Compound, Space group, System, Method, Remark, Result, experiment
Al4PAs2Sb, P3m1, -, PBE0@PBE, -, theoretical band gap 1.86 eV, -
(110) orthorhombic Cu-Sn compound CuSn₄ surface, "Ccce, #68", 8.5-Å-thick slab, DFT-PBE, -, γ_surf 0.39 J/m2, -
Ag2LiCl2Br, P3m1, "(11-20) surface, 7.7 Å film", DFT-PBE, -, ionization potential 6.16 eV, -
(010) orthorhombic Mg₃Se₂S surface, "Cmc2₁, #36", 3.6-Å-thick slab, DFT-PBEsol, -, ionization potential 6.24 eV, -
(110) tetragonal WSi₂ surface, "I4/mmm, #139", 4.5-Å-thick slab, optB88-vdW, doubtful: it includes the strain energy of another functional's geometry, γ_surf 2.28 J/m2, -
Sc3AlInN5, Cm, -, PET-MAD-S 1.6 (machine-learned potential), -, average volume per atom 11.0 A^3/atom, -
(100) α-cristobalite SiO₂ surface, "P4₁2₁2, #92", 10.1-Å-thick slab, DFT-PBEsol, -, conduction band minimum below the vacuum level 4.72 eV, SiO2 (amorphous): electron affinity 0.9 eV (298 K)
Cs2NaBr3, P-3m1, -, HSE06@PBE, -, theoretical band gap 5.21 eV, -
(100) tetragonal ordered InP₀.₆As₀.₄ surface, "I-4m2, #119", 6.4-Å-thick slab, PET-OMat-S (machine-learned potential), -, γ_surf 0.55 J/m2, -
(11-20) rhombohedral ordered CdS₀.₈Se₀.₂ surface, "R3m, #160", 6.3-Å-thick slab, DFT-PBE, -, ⟨dNN⟩ 2.520 angstrom; z_max − z_min of the slab's atomic positions 4.775 angstrom; minimum distance between any two atoms 2.480 angstrom, -
hafnium tin molybdenum sulfide (HfSnMoS₆), -, 2D sheet, DFT-PBE, -, ionization potential 5.71 eV, -
(111) simple cubic Ge surface, -, 6.2-Å-thick slab, WC, -, mean density of states in a window of roughly ±0.2 eV centred on EF 0.774 states/eV per atom, -